Computed values

Within r²SCAN, CaGeIrO5 in C2/c is found to have a ρ of 6.59 g/cm3, an energy relative to competing phases of 50 meV atom⁻¹ and a cohesive energy (E_coh) of 5.30 eV atom⁻¹.
Nb3Si in Cmmm was studied in r²SCAN, where its enthalpy of formation equals -0.2 eV atom⁻¹.
TiV2B2C in Cmmm, orthorhombic was studied in r²SCAN, where its net magnetic moment μ equals 0.0 μ_B/atom.
Within the RPA on formation and cohesion (on PBEsol's orbitals), La2Be2O5 in C2/c is found to have a compound formation energy from RPA total energies of -3.31 eV atom⁻¹.